An O vacancy defect in monoclinic HfO2 (P2_1/c) (charge -1, spin 1/2, on the O site with 4 Hf at a mean 2.20 Å, about C1 symmetry, nucleus: Hf with 6 O at 2.09 to 2.21 Å, 3.26 Å from the atom with the most spin) was studied in r²SCAN on HSE06 geometries, where its net spin within the atom's Voronoi cell equals 0.195 electrons. Within PBE0-D3(BJ), gaseous YI is found to have an E_T − E_S of 28.2 kJ mol⁻¹. The reaction HfCp(NMe2)3 → C11H22HfN3* + H* (by C-H scission; HfCp(NMe2)3 = (cyclopentadienyl)tris(dimethylamido)hafnium) at a full inhibitor layer of 1,3-dimethylimidazol-2-ylidene (bound by IMe → C5H7N2* + ½ H2; 3.8 per nm²) on bare Ru(0001) (1.57 nm² cell, gas at 10 Pa) was studied in transition-state theory on optB88-vdW//r²SCAN+rVV10 (remark: not checked against measurements; from a constrained structure, not a true saddle; with estimated vibrations), where its k_B T² d ln k/dT for the reaction from the adsorbed state at 250 °C equals 3.85 eV, its log10 k_fwd (k_fwd in s⁻¹, adsorbed reactant) at 250 °C equals -28.7 and its log10 γ (γ = reaction probability per collision) at 250 °C equals -40.6. Within RPBE, an O vacancy near the interface of SiO2 on Si(001) (0.0 Å into the Si from interface 1, total charge 0, reaction: Si-Si + HF → Si-F + H-Si) (remark: one path at one site in one model; an end point may not be fully relaxed; the path dips below its end; not checked against measurements) is found to have a final-state energy relative to the isolated neutral site and gas-phase HF of 0.52 eV. Within LDA, the tetragonal P42/nmc phase of Hf0.5Zr0.5O2 with Ga (6.25% of cation sites) and Sc (6.25% of cation sites), charge-balanced by vacancies on 3.12% of the O sublattice (fully relaxed Hf14Zr14Ga2Sc2O62 supercell, one special quasi-random structure) (remark: the same calculation in r2SCAN+rVV10 missed its lab check) is found to have a tr(ε^S)/3 (static, relative) of 30.0, a lowest principal static κ at fixed strain of 27.3, an intermediate principal static κ at fixed strain of 30.6 and a maximum principal static dielectric constant, strain-clamped of 32.2. Within ωB97X-D3(BJ), the product complex of the gas-phase reaction CH3CH2SH + Si(O)(OSiH3)3 → CH3CHSH + Si(OH)(OSiH3)3 (doublet; second reactant: a molecular model of a non-bridging oxygen, which is an Si-O radical; surface modeled: silica) is found to have a S − S(separated reactants) at 298 K and 1 bar of -188.0 J/(mol K), a Hirshfeld partial charge summed over the first reactant's atoms of 0.28 e and a net spin population on the first reactant fragment of 0.96. Within r²SCAN, a Ga atom (bonded to 4 O; 3.78 Å from the defect) at an O vacancy (charge +2; the missing O was bonded to 2 Ga and 1 Zn; nearest metals Zn at 2.7 Å, Ga at 2.7 Å, Ga at 3.1 Å, Zn at 3.7 Å and Ga at 3.8 Å) in a-GaZnO (Ga:Zn = 1:1) (remark: not checked against measurements; a learned potential made the glass; without the cell's charged background, about 0.2 eV higher per unit of positive charge; with the core hole its sign may differ) is found to have an initial-state Ga 1s core-level binding energy shift relative to the Ga average in the defect-free film of 0.37 eV and an initial-state ΔBE(Ga 1s) vs. the same atom without the defect of 0.10 eV. Within ωB97M-V/C-PCM//B3LYP-D4, the aqueous cleavage of the Si-Si bond of Si(AsH2)(SiH3)(OH)-SiH3 (a cluster model of silicon with arsenic) by OH⁻ (associative attack at 1 molar etchant, with 3 more water molecules included explicitly) (remark: this method missed its lab check) is found to have a Gibbs free energy change from the separated reactants to the product complex at 25 °C of -107.6 kJ mol⁻¹. Within r²SCAN ΔSCF on r²SCAN+rVV10 geometries, a Sn atom (bonded to 4 O, and to O of the surface) of intact adsorbed Sn(OMe)4 on hydroxylated α-Al2O3(0001), with 15.3 bridging OH per nm² (coverage 0.73 per nm²) (remark: its lab check passed, but had no case like this; its calibration, in a metal, may not carry over) is found to have an E_B(Sn 3d5/2) (adsorbate-free surface E_vac = 0, calibrated to one experimental line) of 491.42 eV. wurtzite-structure GaN containing 8.33 at.% magnesium and 8.33 at.% tin relative to total cations (fully relaxed Ga40Mg4Sn4N48 supercell, one special quasi-random structure) was studied in PBEsol (remark: not checked against measurements), where its unit-cell edge length a equals 3.224 Å and its c lattice parameter equals 5.233 Å. Within scalar-relativistic r²SCAN, an isolated pair of neutral Ru and Rh atoms (lowest electronic state found) is found to have a HOMO level at 0.7 Å separation of -3.85 eV, a HOMO level at 0.8 Å separation of -3.69 eV, a HOMO level at 0.9 Å separation of -4.35 eV, a HOMO level at 1 Å separation of -3.74 eV, a HOMO level at 1.1 Å separation of -3.69 eV and a HOMO level at 1.2 Å separation of -3.74 eV. a single gas-phase pair of neutral Br and Tl atoms (lowest-energy spin-unrestricted solution found) was studied in scalar-relativistic r²SCAN, where its number of excess majority-spin electrons at a distance of 0.35 Å equals 0.00, its number of excess majority-spin electrons at a distance of 0.4 Å equals 4, its number of excess majority-spin electrons at a distance of 0.6 Å equals 2, its number of excess majority-spin electrons at a distance of 0.7 Å equals 2, its number of excess majority-spin electrons at a distance of 0.8 Å equals 0.00 and its number of excess majority-spin electrons at a distance of 0.9 Å equals 0.00. A Zn atom (bonded to 4 O; 2.90 Å from the defect) at an O vacancy (charge +2; the missing O was bonded to 1 In and 2 Ga; nearest metals Ga at 1.9 Å, Ga at 2.2 Å, In at 2.3 Å, Zn at 2.8 Å and Zn at 2.9 Å) in a-InGaZnO4 was studied in HSE06 on r²SCAN geometries (remark: such values missed their lab check; a learned potential made the glass), where its zinc-67 quadrupolar coupling C_Q equals -19.6 MHz. the gas-phase reaction Ir(thd)(CO)2 → Ir(CO)2 + thd (thd: 2,2,6,6-tetramethyl-3,5-heptanedionato) was studied in a collision-limit estimate on CCSD(T)//PBE0-D3(BJ) (remark: not checked against measurements; spin-orbit coupling is treated only roughly), where its log10 of the upper limit to the high-pressure-limit rate constant (s⁻¹) at 200 °C equals -28.8, its log10 of the upper limit to the high-pressure-limit rate constant (s⁻¹) at 300 °C equals -20.0 and its log10 of the upper limit to the high-pressure-limit rate constant (s⁻¹) at 400 °C equals -13.9. Within TASK, near-interfacial H_i defect in an a-Al2O3/a-In3GaZn2O8 stack (site in a-Al2O3 at 0.5 Å from interface no. 2, bound to 1 O in the +1 state and to 1 In plus 1 Zn in the -1 state) (remark: one site in one model; one charge is only metastable; its depth differs with its charge; the same calculation in HSE06 missed its lab check) is found to have a +1/0 CTL referenced to the VBM of amorphous In3GaZn2O8 of 4.95 eV and a +1/-1 CTL referenced to the VBM of amorphous In3GaZn2O8 of 2.69 eV. Within r²SCAN+rVV10, single Pd atom on free-standing graphene with a C monovacancy whose 3 edge atoms are substituted by N (adsorption geometry, 71-atom sheet under periodic boundary conditions) is found to have a work function on the side with the atom of 3.93 eV. Within r²SCAN-D4/SMD//B3LYP-D4 with no outer waters, the aqueous conversion of [Cu(C2H5O7P2)(OH)(H2O)2]²⁻ (square pyramidal, doublet, ligand bound by 2 phosphoryl O, protonated at alcohol O and phosphoryl O) to [Cu(C2H5O7P2)(OH)(H2O)2]²⁻ (square planar, doublet, ligand bound by 1 phosphoryl O, protonated at alcohol O and phosphoryl O) (ligand, in any protonation state: 1-hydroxyethane-1,1-diphosphonate) (remark: not checked against measurements) is found to have a standard ΔG at 25 °C of 14.0 kJ mol⁻¹. Within PBEsol on HSE06 geometries, C on O's site next to Ga on Si's site in alpha-quartz SiO2 (P3221) (charge -1, spin 1, about C1 symmetry) is found to have a combined contribution of all carbon atoms to the net spin magnetisation of 1.65 electrons, a combined contribution of all gallium atoms to the net spin magnetisation of 0.03 electrons, a combined contribution of all oxygen atoms to the net spin magnetisation of 0.23 electrons and a combined contribution of all silicon atoms to the net spin magnetisation of 0.09 electrons. Au at the Cu(111)/β-Si3N4(0001) coincidence interface (1 solute per 0.50 nm², 9:1 surface unit cell match, twist angle 0°, Si3N4 strain -0.3% and -0.3%) was studied in PBEsol (remark: not checked against measurements; an idealized interface, with no sites tried inside the Si3N4), where its E_seg at the most favorable segregation site, relative to a substitutional site in bulk Cu (negative if bound) equals -0.20 eV. Within HSE06 on r²SCAN+rVV10 geometries, tetragonal PbTiO3 with a 180° domain wall parallel to (110) (+1% in-plane biaxial strain, polar axis out of plane) (remark: not checked against measurements; may not be converged with the cell's length) is found to have a domain-wall motion barrier per unit wall area of 64.6 mJ/m². a free-standing (001) film of 6 cation layers cut from monoclinic (P21/c) ZrO2 (with 2 HCl taken up on each face per 27 Å² cell) was studied in r²SCAN+rVV10 (remark: not checked against measurements; sensitive to the arrangement of H; the k-mesh can miss a band edge), where its average bulk-based EA of the two surfaces equals 4.85 eV. gaseous ZnMe2(py) (py: pyridine) was studied in PBE0-D3(BJ), where its R(Zn-C), central atom-ligand equals 1.955 Å, its R(Zn-N), central atom-ligand equals 2.312 Å, its q_IAO of the central Zn equals 1.24 e and its q(Zn) of the central atom from Bader analysis equals 0.88 e. Within r²SCAN, a Sc interstitial defect in Si (most stable geometry for each charge state) is found to have a relaxation volume in charge state +3 with the Fermi level at the valence band maximum of 18.2 Å^3, a ΔV_rel (q = +3, E_F = E_C) of 9.7 Å^3, a sensitivity of the defect formation energy to biaxial tensile strain in the (001) plane, charge state +3, electron chemical potential at the VBM of -139 meV/% and a dE_f/dε (uniaxial stress ∥ [110], tensile ε > 0, q = +3, E_F = E_VBM) of -65 meV/%. the gas-phase dissociative electron attachment e⁻ + GeMe(CF3) → Ge(CF3)⁻ + CH3 was studied in B2GP-PLYP-D3(BJ)//ωB97X-D3(BJ) (remark: not checked against measurements), where its thermochemical reaction threshold ΔE(0 K) equals 1.06 eV. the ligand redistribution MoO2F2(g) + AlCl3(g) → MoO2ClF(g) + AlCl2F(g) was studied in PW6B95-D3(BJ)//ωB97X-D3(BJ) (remark: not checked against measurements), where its molar reaction enthalpy Δ_rH at T = 298 K equals -25.9 kJ mol⁻¹. Within harmonic transition-state theory on RPBE//rev-vdW-DF2, the reaction CHNH2* → CHNH* + H* on Sc/Si-terminated ScSi(010) (axes c < a < b) is found to have a log10 of the forward rate constant in s⁻¹ at 200 °C of 6.9, a log10 of the forward rate constant in s⁻¹ at 300 °C of 8.1, a log10 of the forward rate constant in s⁻¹ at 400 °C of 9.0 and a common logarithm of the rate constant of the back reaction in s⁻¹ per site, at 300 °C and unit coverages of 1.1. Co on Ga's site in zinc-blende GaP (F-43m) (charge -1, 3 unpaired electrons, no free-carrier scattering, 1e20 defects/cm³) was studied in r²SCAN + T-matrix and Boltzmann transport (remark: this method missed its lab check on dopants that give free carriers; leaves out scattering by the defect's spin or reorientation; the change in the bonds probably reaches beyond the atoms calculated), where its LTC at 300 K with the defect modelled solely by its mass difference ΔM equals 100 W/mK. An O atom (neighbours In at 2.04 Å (which has 4 O), In at 2.06 Å (5 O), In at 2.09 Å (5 O); 2.54 Å from the defect) at an O vacancy (charge 0; the missing O was bonded to 2 In and 1 Ga; nearest metals Ga at 1.6 Å, In at 2.2 Å, In at 2.6 Å, Ga at 3.0 Å and In at 3.6 Å) in amorphous In-Ga oxide (In:Ga = 3:1) was studied in r²SCAN with a full core hole (remark: such values missed their lab check; a learned potential made the glass), where its O K-edge absorption onset shift relative to the same atom without the defect equals -0.49 eV and its change in oxygen K-edge X-ray absorption centroid energy from that of the same atom without the defect equals 0.08 eV. the Σ9 (221)[1-10] symmetric tilt grain boundary in CsCl-type NiAl was studied in RPBE (remark: not checked against measurements; a lower structure may exist), where its grain-boundary energy, γ_GB equals 0.981 J m-2. Within HISS + one-dimensional multiphonon theory with HSE06 coupling, Nb on Ge's site in diamond-cubic Ge (Fd-3m) (net spin 1 μB at charge 0 and 2 μB at charge -1) (remark: from an extrapolated curve; other routes probably dominate; such values missed their lab check badly, and real capture can be far faster) is found to have a hole-capture cross section of the -1 charge state at 300 K, direct multiphonon process of 8.2e-23 cm². PF3 adsorbed on Mo(110) precovered with 3.4 I per nm² (1.75 nm² cell) was studied in r²SCAN+rVV10//rev-vdW-DF2 (remark: the same calculation in rev-vdW-DF2 missed its lab check on clean surfaces), where its chemisorption or physisorption energy (negative if bound) equals -1.93 eV. Mo substituting for Cd in wurtzite CdS was studied in DD-RSH-CAM (remark: less sure for a partly filled d or f shell), where its charge-state transition level (+2/+1) referenced to the VBM equals 1.53 eV, its charge-state transition level (+2/+1) under the CBM equals 1.28 eV, its charge-state transition level (+1/0) referenced to the VBM equals 2.19 eV and its charge-state transition level (+1/0) under the CBM equals 0.62 eV.